Calculated properties

Compound & System & Functional & Remark & Total energy relative to the perovskite end members (0.5 BaTiO$_3$ + 0.5 CaTiO$_3$) [meV per formula unit] \\
\hline
perovskite BaTiO$_3$/CaTiO$_3$ (111) superlattice & 2 and 2 cation planes in turn, stress-free & DFT (PBEsol) & not checked against measurements & 155.5 \\